HfTi2NiRh2Al3 in #38; DFT (r2SCAN); CIE 1976 lightness: 78; CIELAB a*: 1; b* value: 0.00; CIELAB chroma C*: 1
Hf3Fe2Zn3 in #189; DFT (r2SCAN); CIE 1976 lightness: 79; CIELAB a*: 3; b* value: 1; CIELAB chroma C*: 3
Co4PdPt5 in #123; DFT (r2SCAN); CIE 1976 lightness: 86; CIELAB a*: 0.00; b* value: 2; CIELAB chroma C*: 2
HfCo2Zn in #225; DFT (r2SCAN); CIE 1976 lightness: 77; CIELAB a*: 2; b* value: -1; CIELAB chroma C*: 2